DFT results

When SrAu11Ga (C2/m, #12) is calculated with r2SCAN, the bulk modulus K is 114 GPa. We ran r2SCAN on BaLaIn (P4/nmm) and found that its bulk modulus K is 23 GPa.